Within LAK on r2SCAN geometries, a Ga atom (bonded to 4 O; 3.45 Å from the defect) at interstitial H (charge -1; as a hydroxyl; nearest metals Ga at 2.6 Å, Ga at 2.7 Å, In at 2.9 Å, Ga at 3.0 Å and Ga at 3.4 Å) in amorphous InGaZnO4 (remark: such values missed their lab check; a learned potential made the glass; metals trap two of the electrons, and in HSE06 such forms are almost never as stable as charge +1; includes a lasting rearrangement of the glass) is found to have a C_Q(⁷¹Ga) of 29.3 MHz. ion-pair production in the gas phase (e + MoF₂Cl₄ → MoF₂Cl₃⁺ + Cl⁻ + e) was studied in CCSD(T)//ωB97X-D3(BJ) (remark: not checked against measurements; some of this molecule's thresholds have a large triples correction), where its Eth (thermochemical, 0 K) equals 7.28 eV. Within PBEsol (partly with r2SCAN force constants) + T-matrix and Boltzmann transport, a Ru atom occupying an Al lattice site in wurtzite aluminium nitride (P6₃mc) (charge -2, 3 unpaired electrons, no free-carrier scattering, 1e20 defects/cm³, 300 K, relaxation-time approximation) (remark: the same calculation in r2SCAN missed its lab check on dopants that give free carriers; the defect's scattering is probably a little low; leaves out scattering by the defect's spin or reorientation) is found to have a frequency below which phonons contribute 50% of κL of 4.8 THz and a mean free path below which phonons carry 50% of the heat of 76 nm. the attack of F⁻(aq) that cleaves the Ti–O linkage in Ti(OSiH₃)₂(OH)–OSiH₃ (a molecular model of titanium silicate) (3 further explicit waters, etchant at 1 mol/L, a path on which the metal first binds the new group) was studied in PBE0-D3(BJ)/SMD//B3LYP-D4 (remark: this method missed its lab check; the vibrations don't confirm a saddle; includes the metal's uptake of water; the metal may hold too few waters; forms with a further bridge, which can be much lower, were left out), where its free energy of the third transition state (Ti-O bond breaking) with respect to the isolated reactants at 25 °C equals 22.7 kJ/mol. An In substitutional neighboring an In substitutional in diamond cubic elemental silicon (Fd-3m) (in its lowest form at each charge) was studied in HSE06, where its relaxation volume in charge state -1 with the Fermi level at the valence band maximum equals 22.5 Å³, its ΔV_rel (q = -1, EF = EC) equals 25.4 Å³, its ∂E^f/∂ε_biax, (001) plane, tensile ε > 0, q = -1, EF = VBM equals -173 meV/%, its strain sensitivity of the defect formation energy under [110] uniaxial tensile stress, signed minimum over orientations (q = -1, Fermi level at VBM) equals -114 meV/% and its maximum strain derivative of the defect formation energy over orientations, uniaxial tension along [110], charge state -1, Fermi level at the VBM equals -49 meV/%. A Zn atom (bonded to 5 O; 2.46 Å from the defect) at interstitial H (charge -1; as a hydroxyl; nearest metals Ga at 2.4 Å, Zn at 2.5 Å, Zn at 2.7 Å, Ga at 3.2 Å and Ga at 3.2 Å) in amorphous oxide of Ga and Zn in the atomic ratio 2:1 was studied in LAK on r2SCAN geometries (remark: such values missed their lab check; a learned potential made the glass; metals trap two of the electrons), where its ⁶⁷Zn quadrupolar coupling constant C_Q equals 15.8 MHz. tin-doped ZrO₂ in the polar Pca2_1 phase, Sn on 6.25% of cation sites ((001) film at +2% biaxial strain, one quasi-random Zr30Sn2O64 cell, uniform polarization reversal with oxygen crossing the cation planes, through Pbcm) was studied in HSE06 on r2SCAN+rVV10 geometries, where its theoretical E_gap (at the transition state) equals 4.92 eV. Within r2SCAN+rVV10, wurtzite Zn₀.₆₇Mg₀.₃₃O with 4.17% of the anions replaced by Se (stress-free, one quasi-random Zn32Mg16O46Se2 cell) is found to have a (Z*11 + Z*22)/2 of Zn, mean, with axis 3 along c of 2.01 e, a mean c-axis Born effective charge of Zn of 2.07 e, a (Z*11 + Z*22)/2 of Mg, mean, with axis 3 along c of 1.92 e, a mean c-axis Born effective charge of Mg of 2.03 e, a (Z*11 + Z*22)/2 of O, mean, with axis 3 along c of -2.01 e and a mean c-axis Born effective charge of O of -2.08 e. Within LDA on r2SCAN+rVV10 geometries, an isolated slab with 6 metal-atom layers built from bulk P21/c HfO₂ in the (001) orientation (2×1 cell, bare, doped with 2 Sc for Hf and 1 O vacancy per 53 Å² cell, dopants in the second cation layer) (remark: the same calculation in r2SCAN+rVV10 missed its lab check) is found to have an E_seg (vs. film center, < 0 favorable) of -0.137 eV per Sc. Within optB86b-vdW on r2SCAN geometries, a Ta atom occupying a Ru lattice site in ruthenium monosilicide (Pm-3m) (remark: not checked against measurements) is found to have a solution energy of Ta relative to bulk Ta and bulk Ru of 1.70 eV. Within transition-state theory with Eckart tunneling on PW6B95-D3(BJ)//ωB97X-D3(BJ), the gas-phase reaction of Hf(N(CH₃)₂)4 with Si₂H₆ to form Hf(N(CH₃)₂)3(SiH₃) and SiH₃N(CH₃)₂ (remark: not checked against measurements) is found to have a log10 k at 100 °C (high-pressure limit, k in cm³ molecule⁻¹ s⁻¹) of -21.8, a log10 k at 200 °C (high-pressure limit, k in cm³ molecule⁻¹ s⁻¹) of -20.7, a log10 k at 300 °C (high-pressure limit, k in cm³ molecule⁻¹ s⁻¹) of -19.9 and a log10 k at 400 °C (high-pressure limit, k in cm³ molecule⁻¹ s⁻¹) of -19.2. Within r2SCAN ΔSCF, a La atom occupying a Hf lattice site neighboring the Cu interstitial in baddeleyite-type hafnium(IV) oxide (charge 0, atom: Cu with 5 O at 1.96 to 2.49 Å and 3 Hf at 2.50 to 2.79 Å, part of the defect) (remark: such values missed their lab check, which had only other elements) is found to have a Cu 2p XPS chemical shift vs. Cu on the Hf site (q = -3) of 2.84 eV, a Cu 2p initial-state CLS vs. Cu_Hf (q = -3) of 3.11 eV and a core-hole screening contribution to the Cu 2p binding-energy shift with respect to substitutional Cu_Hf with charge -3 of -0.27 eV. BCl₃ on clean Nb(110) (coverage 0.81 per nm², intact) was studied in r2SCAN+rVV10 (remark: at best metastable, as a reacted form is lower in r2SCAN+rVV10), where its shortest adsorbate–surface B–Nb distance equals 2.47 Å, its shortest adsorbate–surface Cl–Nb distance equals 2.56 Å and its largest change in B–Cl bond distance upon adsorption equals 0.162 Å. Within r2SCAN+rVV10, the band of the antisymmetric N-H stretch of hydrogen-bonded NH2 bonded to Ga (one mode per cell) at the reacting site after the step N-H* + SiMe3(NMe2) → N-SiMe3* + HNMe2 on GaN(10-10), with one NH2 on each top Ga and one H on each top N (1.0 nm² cell) (remark: the product may have lower forms) is found to have an average length of the bonds undergoing the stretching vibration of 1.014 Å, a Cartesian interatomic force constant along the bond of 41.1 eV/Å² and a hydrogen-bonded H···C separation of 2.53 Å. Vacancy-assisted Zr migration in Al₃Ni₂ (P-3m1) (on Ni's site, paired with a vacancy of Ni) was studied in optB86b-vdW on r2SCAN geometries (remark: not checked against measurements; a lower resting form in this method isn't counted; the host rearranges differently round the pair and the lone vacancy; in the lowest pair an atom of Al has filled the Ni vacancy and left its own site empty), where its vacancy–solute binding energy, positive for attraction equals 0.36 eV. N_O + H near the interface of amorphous Al₂O₃ on amorphous InGaZnO₄ (6.6 Å into the amorphous InGaZnO4 from interface 2) was studied in r²SCAN (remark: one site in one model; includes a wider rearrangement of the stack; an unsure charge correction; the passivant doesn't stay bonded at the defect; its depth differs with its charge; not checked against measurements), where its Eb(H) at EF = EV of a-InGaZnO₄ (vs. free H atom, Eb > 0 means bound) equals 4.75 eV and its binding energy of H relative to a free H atom (positive if bound), Fermi level at midgap of amorphous InGaZnO₄ equals 3.99 eV. SiHI₂ adsorbate on delta-Ni₂Si(100) indexed with b < a < c, Ni termination, precovered with CH₂CHCH₂ at 2.9 nm⁻² (1.05 nm² cell) was studied in r2SCAN+rVV10//rev-vdW-DF2 (remark: the same calculation in rev-vdW-DF2 missed its lab check on clean surfaces; the layer rearranges into a higher form than its reference, and a lower one may exist; an adsorbed state may be short-lived), where its change in adsorption energy relative to the clean surface (positive = weaker binding) equals 1.13 eV. SiGe (F-43m) at 6.25% Cd occupancy of the Si site (1.5×10²¹ Cd atoms per cm³) (ordered alloy, periodic array of neutral dopants, at the undoped r2SCAN lattice, no spin-orbit coupling) was studied in TASK on r2SCAN geometries (remark: not checked against measurements), where its rms hole–impurity matrix element times supercell volume at momentum transfer 0.80 Å⁻¹, 0.36 eV from the band edge equals 240 eV Å³. Mg/Ti co-substituted wurtzite GaN with cation-site fractions of 8.33% Mg and 8.33% Ti ((0001) film at 0% biaxial strain, one quasi-random Ga40Mg4Ti4N48 cell, uniform polarization reversal through the layered hexagonal structure) was studied in r2SCAN+rVV10, where its mean distance moved by the anions relative to the cations equals 1.252 Å and its Z* of an anion averaged over its travel equals -3.00 e. Within r2SCAN on r2SCAN+rVV10 geometries, a free-standing (101) film of 6 cation layers cut from anatase (I41/amd) TiO2 (2×1 cell, bare, doped with 2 Y for Ti and 1 O vacancy per 39 Å² cell, dopants in the outermost cation layer) (remark: not checked against measurements) is found to have a solution energy (taking up bixbyite Y2O3 and giving off rutile TiO2) of 0.677 eV per Y and an E_vac offset change vs. undoped film (dopant-side face − far face) of -1.26 eV. the reaction Ir(acac)(CO)2* + O* → Ir(acac)(CO)* + CO2* on Ir(100) (acac: acetylacetonate) was studied in r2SCAN+rVV10//rev-vdW-DF2 (remark: this method puts whole depositions too far uphill), where its reaction energy E_rxn, non-interacting separate adsorbates equals -0.02 eV. Within r²SCAN, an O atom (bonded to 3 In and 1 Zn; 3.40 Å from the defect) at interstitial H (charge -1; as H on metal; nearest metals Zn at 2.0 Å, In at 2.0 Å, Zn at 2.0 Å, Zn at 2.3 Å and Zn at 3.1 Å) in amorphous oxide of In and Zn in the atomic ratio 2:1 (remark: not checked against measurements; a learned potential made the glass; it may ionize in a larger cell; usually not the lowest form at this charge; without the cell's charged background, about 0.2 eV higher per unit of positive charge; with the core hole its sign may differ) is found to have an initial-state O 1s core-level shift (CLS) from the mean O binding energy in the defect-free film of -0.09 eV and an O 1s binding energy shift without final-state effects, relative to the same atom in the absence of the defect of -0.03 eV. A recoiling N atom in boron nitride (hexagonal BN structure, bonded to 3 B, 192-atom cell at 0 K, at r2SCAN+rVV10's lattice, kicked along [1 -0.55 -0.45 -0.43], 45° from pointing at a bonded neighbour, on a line that passes 0.6 Å from the N atom 5.0 Å ahead) was studied in r2SCAN molecular dynamics (remark: not checked against measurements; from the kinematics of one head-on collision with a free atom), where its threshold H ion energy for any lasting displacement damage equals 94.6 eV, its threshold He ion energy for any lasting displacement damage equals 34.3 eV, its threshold B ion energy for any lasting displacement damage equals 24.1 eV, its threshold F ion energy for any lasting displacement damage equals 24.3 eV, its threshold Ar ion energy for any lasting displacement damage equals 30.8 eV and its threshold As ion energy for any lasting displacement damage equals 44.6 eV. the gas-phase oxidative addition MoHCp(CO)2 + HCl → MoH2CpCl(CO)2 was studied in r2SCAN-D4//ωB97X-D3(BJ) (remark: the same calculation in ωB97M-V missed its lab check on transition metals' reaction enthalpies), where its 298 K reaction enthalpy equals -128.5 kJ/mol. A C substitutional neighboring a S substitutional in diamond-cubic germanium (at the measured lattice, charge +1, spin 1/2, about C3v symmetry, nucleus: Ge with 4 Ge at 2.45 Å, 7.49 Å from the atom with the most spin, mean of 3 alike) was studied in HSE06 (remark: the isotropic part lacks core polarization), where its isotropic hyperfine coupling A_iso of the ⁷³Ge nucleus equals -1.40 MHz and its anisotropic ⁷³Ge hyperfine coupling constant b (A∥ = a + 2b) equals -0.36 MHz. Within LAK ΔSCF on r2SCAN geometries, an O atom (of a hydroxyl; neighbours Ga at 1.84 Å (which has 4 O), Ga at 1.95 Å (4 O); H at 1.002 Å; 1.0 Å from the defect) at an O vacancy holding two H (charge +2; as one H on metal and a hydroxyl; the missing O was bonded to 3 Ga; nearest metals Ga at 1.8 Å, Ga at 2.1 Å, Ga at 2.1 Å, Ga at 3.1 Å and Ga at 3.6 Å) in amorphous oxide of In and Ga in the atomic ratio 1:5 (remark: a learned potential made the glass; without the cell's charged background, about 0.2 eV higher per unit of positive charge) is found to have an O 1s chemical shift in binding energy, referenced to the average of all O sites in the defect-free film of 1.60 eV. Within r2SCAN+rVV10, a Si DB backed by three C atoms near the 4H-SiC(11-20)/SiO₂ interface (0.8 Å into the 4H-SiC from interface 1, total charge 0, reaction: Si-H + HF → Si-F + H2) (remark: one path at one site in one model; not checked against measurements) is found to have a forward activation energy of 1.96 eV, a back-reaction barrier, Eb,rev of 1.42 eV and a ΔE = E_final − E_initial of 0.54 eV. Within rev-vdW-DF2, CHCCHC* on Al/Ru-terminated RuAl(110) is found to have a shortest C-Ru distance (adsorbate C, surface Ru) of 1.91 Å, a shortest C-Al distance (adsorbate C, surface Al) of 2.23 Å, a max. C-C bond length (adsorbate) of 1.43 Å and a longest carbon-hydrogen bond length in the adsorbate of 1.10 Å. MoF₅* on Zn-precovered Mo(110), 14.3 Zn nm⁻² (1.12 nm² cell) was studied in rev-vdW-DF2, where its net QTAIM charge on the adsorbate equals -1.39 e, its work-function difference between the surface with and without the adsorbate equals 0.74 eV and its highest harmonic vibrational frequency of the adsorbate equals 649 1/cm. Interstitial Na at the threading mixed (a+c) dislocation in zinc monoxide (P6₃mc) (Burgers vector 1/3⟨11-23⟩, line along [0001], glide plane (1-100), lowest core structure found, one defect per 10.4 Å of line) was studied in r²SCAN (remark: this method missed its lab check in Si; may not be converged with the cell's size), where its Eb to the dislocation (Eb > 0 attractive), EF − E_VBM = 0.11 eV equals 1.40 eV and its Eb to the dislocation (Eb > 0 attractive), EF − E_VBM = 1.19 eV equals 1.40 eV. RuOF₄* on F-precovered Ru(0001), 11.8 F nm⁻² (1.02 nm² cell) was studied in RPBE//rev-vdW-DF2 (remark: the same calculation in rev-vdW-DF2 missed its lab check on clean surfaces; it binds differently on the clean surface), where its change in adsorption energy relative to the clean surface (positive = weaker binding) equals 3.08 eV. A Tc atom occupying a Si lattice site in beta-trisilicon tetranitride (net spin 0 μB at charge -1 and 1 μB at charge -2) was studied in HSE06 (remark: the carrier changes its orbital on the way; from an extrapolated curve; such barriers missed their lab check, and real ones can be far lower), where its ΔEb for electron capture, q = -1 (classical, from potential energy curves along the configuration coordinate) equals 0.02 eV.